Calculated properties

compound, space group, case, theory, remark, result, experiment
Sc4SbTe4, C2/m, +1% uniaxial strain along [001], r²SCAN, -, largest Te–ligand distance in the first coordination shell 2.977 Å; average strain perpendicular to the loading direction -0.246 %, -
ZnHgSSe, P3m1, -, HSE06, -, calculated min. direct gap 1.227 eV, -
lead zirconium hafnium oxide (Pb2ZrHfO6), P4mm, -, GGA-PBEsol, -, me* 0.32 m₀, -
Rb2LiInH6, Fm-3m, -, HSE12, -, mean atomic volume 14.4 Å^3/atom, -
Pb4Zr3O10, I4/mmm, -, GGA-PBEsol, -, softest optical mode frequency at q = 0 (negative if unstable) -120.4 cm^-1; reflectivity at 589 nm 25.68 %; real part of the complex refractive index at 589 nm 3.054; k (589 nm) 0.001; real part of the complex refractive index at 193 nm 2.066; k (193 nm) 2.048, -
Hg6S5Te, C2, -, LDA, doubtful: it includes the strain energy of another functional's geometry, formation enthalpy -0.23 eV/atom, -
Rh3Pd2, R-3m, -, TM, -, electronic density of states near the Fermi level (within about 0.2 eV) 1.500 states/eV per atom, -
HfPdCu intermetallic, I4mm, (110)-plane biaxial strain: -1.5%, r²SCAN, -, mean atomic volume 15.6 Å^3/atom, -
Co4PtPd2Ni3 intermetallic, P4mm, -, r²SCAN, -, formation enthalpy 0.03 eV/atom, -
tantalum aluminum silicide (TaAlSi), P3112, -, r²SCAN, -, electronic density of states near the Fermi level (within about 0.2 eV) 0.389 states/eV per atom, -
HgTlN3O6, R3, -, SCAN, doubtful, harmonic mean of the directional hole effective masses 1.337 m₀, -
La2FeO4, I4/mmm, -, r²SCAN, -, electronic density of states near the Fermi level (within about 0.2 eV) 0.256 states/eV per atom; DOS spin polarization near EF -58.62 %; highest spin magnetic moment among all atomic sites 3.367 μ_B, -
cesium cadmium fluoride (Cs2CdF4), I4/mmm, in the Cs2MnF4 lattice, HSE06, -, elastic stiffness coefficient c44 8.26 GPa; Voigt-Reuss-Hill Poisson ratio ν_VRH 0.356; longitudinal sound velocity vl (polycrystalline) 3.676 km/s; polycrystalline transverse sound velocity 1.739 km/s; Debye temperature (elastic) 214.1 K, -
TiRhPtCu intermetallic, Pmmm, -, PET-OMat-S (machine-learned potential), -, softest optical mode frequency at q = 0 (negative if unstable) 122.3 cm^-1, -
manganese iron germanide (MnFeGe2), P4/mmm, (100)-plane biaxial strain: -0.75%, r²SCAN, doubtful: this method may have relaxed the cell to another structure than the given one, "electronic density of states near the Fermi level (within about 0.2 eV) 0.672 states/eV per atom; ⟨vF⟩ 3.601 10⁵ m/s; DOS spin polarization near EF -33.89 %; highest spin magnetic moment among all atomic sites 3.445 μ_B; average in-plane normal stress (+ tensile, − compressive) -0.076 GPa", -
CaS2C2O6F6, R-3, (0001)-plane biaxial strain: -2.4%, GW (G₀W₀@HSE06), -, calculated band gap 10.73 eV, -
Ti3MnFe2 intermetallic, P4/mmm, -, optB88-vdW, -, DOS spin polarization near EF -22.67 %, -
Tl2SCl4Br2, I4/mmm, -, HSE06, -, compression modulus 14 GPa, -
cadmium lead selenide (Cd3PbSe4), Pm-3m, -, LDA, -, electronic density of states near the Fermi level (within about 0.2 eV) 0.163 states/eV per atom; Hill-averaged shear modulus GH 33.68 GPa; Hill-averaged Young's modulus 87.46 GPa; elastic stiffness coefficient c11 145.3 GPa; elastic stiffness coefficient c12 35.71 GPa; elastic stiffness coefficient c44 24.06 GPa, -
SrNiCuAu, Pm, +1% biaxial strain in the (100) plane, r²SCAN, -, unit-cell parameter a 5.701 Å; cell parameter along the b axis 4.321 Å; cell length c 7.302 Å; density ρ 7.997 g/cc; mean distance to the closest neighbouring atom 2.579 Å; shortest bond length from Au to its first coordination sphere 2.490 Å, -
perovskite potassium nickel trifluoride, -, (001)-plane biaxial strain: -0.75%, r²SCAN, -, mean atomic volume 12.6 Å^3/atom, -
Sr2AuSn intermetallic, Amm2, -, GGA-PBEsol, -, compression modulus 37 GPa, -
BaSrCaFeS6, P42/mmc, -, HISS, -, calculated band gap 0.00 eV, -
MnI2, C2/m, -, MS1, -, highest spin magnetic moment among all atomic sites 4.484 μ_B, "MnI2 (CdI2 type, P-3m1): ordered moment 4.6 μB (for Mn, helimagnetic phase)"
C9H4ClN3S2, P21/c, -, r2SCAN+rVV10, -, harmonic mean of the directional hole effective masses 3.327 m₀, -
dhcp Al, P63/mmc, +1.5% biaxial strain in the (0001) plane, GGA-PBEsol, -, calculated band gap 0.00 eV, "unstrained Al (phase not stated): band gap 0 eV (a metal, no gap)"
Sr3Zn3SeTeS4, C2, -, LDA, -, calculated min. direct gap 1.002 eV, -
ZrPdAuTl intermetallic, F-43m, -, PET-OMat-S (machine-learned potential), -, mean atomic volume 19.5 Å^3/atom, -
Sr4Li3AgTe4F4, I-42m, -, GLLB-SC, -, calculated band gap 4.06 eV, -
calcium aluminum arsenide (CaAl2As2), P63/mmc, -, optB88-vdW, -, mean atomic volume 23.8 Å^3/atom, -
MgSiCl6, R-3, -, HSE06, -, density ρ 2.576 g/cc; mean distance to the closest neighbouring atom 2.255 Å; unit-cell parameter a 6.043 Å; cell length c 16.21 Å; Mg-site bond length averaged over the 6 nearest neighbours 2.540 Å, -
SnSi2, I4/mmm, -, r2SCAN+SOC, -, calculated band gap 0.00 eV, -